Calculated properties

Q: What does r²SCAN+rVV10 on rescaled r²SCAN geometries give for interstitial Cl in NbN in P-6m2 (most stable site, Cl takes a site of N and pushes that atom out, Cl next to 6 Nb and 9 N, host N displaced off the lattice sites, Cl taken from Cl2 gas) (remark: not checked against measurements; the small cell strains the interstitial, raising its energy)?
A: The solution energy E_sol excluding zero-point energy is 7.96 eV and the heat of solution with the ZPE correction calculated in r2SCAN is 8.02 eV.

Q: What does G0W0@ωB97X-D3(BJ)//ωB97X-D3(BJ) give for gaseous SiOI (name: iodooxosilicon) (remark: not checked against measurements)?
A: The ionization energy of occupied level 1, counted from the highest, degenerate levels grouped is 9.7 eV, the ionization energy of occupied level 2, counted from the highest, degenerate levels grouped is 10.8 eV, the ionization energy of occupied level 3, counted from the highest, degenerate levels grouped is 10.9 eV, the ionization energy of occupied level 4, counted from the highest, degenerate levels grouped is 11.9 eV, the ionization energy of occupied level 5, counted from the highest, degenerate levels grouped is 12.2 eV and the ionization energy of occupied level 6, counted from the highest, degenerate levels grouped is 12.5 eV.

Q: What does transition-state theory on RPBE with r²SCAN+rVV10's prefactor give for a single Ti adatom on Ag(111) under 3% of biaxial compression (remark: not checked against measurements; only a scale, as the barrier is under 3 kT)?
A: The single-path hopping rate in the most favorable direction at 25 °C is 1.4e+12 s⁻¹, the single-path hopping rate in the most favorable direction at 100 °C is 1.4e+12 s⁻¹, the single-path hopping rate in the most favorable direction at 250 °C is 1.4e+12 s⁻¹ and the single-path hopping rate in the most favorable direction at 400 °C is 1.4e+12 s⁻¹.

Q: What does HSE06 on r²SCAN+rVV10 geometries give for Be-Sn co-doped h-BN-like GaN (12.5% Be, 12.5% Sn of cation sites), constrained to be planar (stress-free, one quasi-random Ga36Be6Sn6N48 cell) (remark: this method missed its lab check)?
A: The theoretical electronic band gap (counting any defect levels) is 1.70 eV.

Q: What does DFT-PBEsol give for the band of the O-H stretch of OH bonded to Si (2 modes per cell) at the reacting site after the step O-HfBr3* + H2O → O-HfBr2(OH)* + HBr (earlier: HfBr4 binds at O-H and loses Br as HBr) on (101)-oriented alpha-cristobalite SiO₂ with 4.9 Q3 Si-OH surface sites per nm² (1.6 nm² cell) (remark: such values missed their lab check in r2SCAN+rVV10; the product may have lower forms)?
A: The intensity-weighted mean harmonic frequency is 3614 cm^-1.

Task: estimate the DFT-HSE06 result for a Si–vacancy defect pair (Si_In–V_In) in InP (indium monophosphide) (charge -1, spin 1/2, about C1 symmetry, nucleus: P with 3 In at 2.51 to 2.53 Å, 3.95 Å from the atom with the most spin) (remark: the isotropic part lacks core polarization).
Answer: ³¹P isotropic hyperfine interaction a_iso 69.4 MHz and ³¹P anisotropic hyperfine coupling constant b (A∥ = a + 2b) 8.13 MHz

Q: What does DFT-HSE06 give for Sr on Hf's site next to Ti on Hf's site in monoclinic HfO2 in P21/c (charge -1, spin 1/2, about C1 symmetry, nucleus: O with 3 Hf at 2.05 to 2.12 Å, 2.68 Å from the atom with the most spin) (remark: this charge is never the stable one)?
A: The principal component of A(¹⁷O) with the smallest absolute value is -1.37 MHz, the principal component of A(¹⁷O) with the second-largest magnitude is -1.51 MHz, the principal component of A(¹⁷O) with the largest absolute value is -14.0 MHz and the core spin-polarisation contribution to A_iso(¹⁷O) is 3.28 MHz.

Q: What does RPBE//r²SCAN+rVV10 give for 4H-SiC(0001̄) with each top C singly capped by H, 6.1 H per nm² of which are replaced by Br (0.98 nm² cell) (remark: on the hexagonally stacked one of this polytype's two terraces; r2SCAN+rVV10 missed its lab check on level shifts)?
A: The vacuum-level shift ΔE_vac from the unmodified surface, with the slab-interior potential as reference is 1.56 eV.